Simulation summary

When a Sb substitutional on S (next to 1 S) in BaPd2S4 (space group P2_1/m, no. 11) (substituted fraction x = 1/16) is calculated with DD-RSH-CAM, the total spin moment ms of the cell is 1 μB.

We ran r²SCAN on a neutral missing W atom in B4UW (space group Cmmm, no. 65) (24-atom supercell) (remark: doubtful) and found that its total spin moment ms of the cell is 5.961 μB.

We ran LDA on F substituting for O in KPtO6I (space group P312) (1 in 18) and found that its total spin moment ms of the cell is 1 μB and its highest spin magnetic moment among all atomic sites is 0.195 μB.

When an As substitutional on Si in Ge8SiSn3 (space group P3m1, no. 156) (substituted fraction x = 1/4) is calculated with HSE (remark: doubtful), the total spin moment ms of the cell is 0.000 μB and the highest spin magnetic moment among all atomic sites is 0.000 μB.

When neutral antisite Cd on the K sublattice (8-fold site) in potassium hexachlorocadmate (K4CdCl6) (space group R-3c, no. 167) (44-atom supercell) is calculated with LDA, the total spin moment ms of the cell is 1 μB and the highest spin magnetic moment among all atomic sites is 0.552 μB.

When a Hg substitutional on Al (site 3 of 3) in Al3InN6Sc2 (space group Pmm2, no. 25) (substituted fraction x = 1/12) is calculated with GGA-PBEsol (remark: doubtful: the moment doesn't fit the electron count, so bands are partly filled on this k-mesh), the total spin moment ms of the cell is 0.787 μB and the highest spin magnetic moment among all atomic sites is 0.134 μB.

When Ni substituting for Co in NbCoSi (space group F-43m) (1 in 16) is calculated with GGA-PBEsol (remark: doubtful), the total spin moment ms of the cell is 0.444 μB and the highest spin magnetic moment among all atomic sites is 0.034 μB.

When a neutral Ca vacancy in CaMg2PAs (space group P3m1) (45-atom cell) is calculated with r²SCAN+D4 (remark: doubtful: the moment doesn't fit the electron count, so bands are partly filled on this k-mesh), the total spin moment ms of the cell is 1.204 μB and the highest spin magnetic moment among all atomic sites is 0.091 μB.

We ran HSE on a neutral missing F atom (2-fold site) in Ag2BaF8Ir (space group P2/m, no. 10) (36-atom supercell) and found that its total spin moment ms of the cell is 2 μB and its highest spin magnetic moment among all atomic sites is 0.621 μB.

When P substituting for S (site 2 of 5) in Sn3Ge2S5Se5 (space group P1) (1 in 10) is calculated with RS-DDH, the total spin moment ms of the cell is 1 μB and the highest spin magnetic moment among all atomic sites is 0.198 μB.

We ran TM on a Bi substitutional on Se in Al2Se2Te (space group I4_1md, no. 109) (substituted fraction x = 1/16) and found that its total spin moment ms of the cell is 1 μB and its highest spin magnetic moment among all atomic sites is 0.210 μB.

We ran GAM on Pb substituting for Ga in LiGaI4 (space group I-4) (1 in 5) and found that its total spin moment ms of the cell is 0.999 μB and its highest spin magnetic moment among all atomic sites is 0.121 μB.

We ran GGA-PBEsol on Fe substituting for Mn in MnO (space group R-3m) (under -3.6% of biaxial strain in the (0001) plane, 1 in 14) and found that its total spin moment ms of the cell is 1 μB and its highest spin magnetic moment among all atomic sites is 4.248 μB.

When a Fe substitutional on Ru (site 3 of 3) in MgRu5Y6 (space group C2/m, no. 12) (substituted fraction x = 1/10) is calculated with r²SCAN, the total spin moment ms of the cell is 2.761 μB and the highest spin magnetic moment among all atomic sites is 2.982 μB.

When a Ga substitutional on Ge in clinopyroxene cobalt metagermanate (substituted fraction x = 1/8) is calculated with TASK, the total spin moment ms of the cell is 25 μB and the highest spin magnetic moment among all atomic sites is 2.849 μB.

When a Rb substitutional on Ba in barium zinc pyrophosphate (BaZnP2O7) (space group P-1, no. 2) (substituted fraction x = 1/4) is calculated with BEEF-vdW, the total spin moment ms of the cell is 0.999 μB and the highest spin magnetic moment among all atomic sites is 0.075 μB.

We ran AM05 on a neutral Li interstitial in LaOH (space group F-43m) (24-atom cell) (remark: doubtful) and found that its total spin moment ms of the cell is 1 μB.

We ran r²SCAN+rVV10 on a Ge substitutional on Bi in BiBr6CsLi2 (space group R-3, no. 148) (substituted fraction x = 1/4) and found that its total spin moment ms of the cell is 1 μB and its highest spin magnetic moment among all atomic sites is 0.246 μB.

We ran r²SCAN on a neutral missing vanadium atom in GeO8SrV2 (space group P-3, no. 147) (36-atom supercell) and found that its total spin moment ms of the cell is 1 μB and its highest spin magnetic moment among all atomic sites is 0.498 μB.

When a C substitutional on N (site 2 of 3) in In4N3P (space group Pm, no. 6) (substituted fraction x = 1/12) is calculated with HSE (remark: doubtful), the total spin moment ms of the cell is 0.000 μB and the highest spin magnetic moment among all atomic sites is 0.000 μB.

When a neutral F interstitial in CrF6FeTl2 (space group I4/mmm, no. 139) (30-atom supercell) is calculated with GGA-PBEsol, the total spin moment ms of the cell is 23 μB and the highest spin magnetic moment among all atomic sites is 3.204 μB.

We ran vdW-DF2 on a Sn substitutional on Bi in tristrontium dibismuthide (Sr3Bi2) (space group R-3c, no. 167) (substituted fraction x = 1/12) and found that its total spin moment ms of the cell is 1 μB and its highest spin magnetic moment among all atomic sites is 0.215 μB.

We ran rSCAN on a Ba substitutional on Cs (site 1 of 2) in Cs3O4Re (space group I-42m, no. 121) (substituted fraction x = 1/12) and found that its total spin moment ms of the cell is 1 μB and its highest spin magnetic moment among all atomic sites is 0.367 μB.

We ran r²SCAN on neutral antisite Pb on the Te sublattice in CdPb3Se3Te (space group R3m, no. 160) (32-atom supercell) (remark: doubtful: two programs disagree under PBEsol) and found that its total spin moment ms of the cell is 1.999 μB.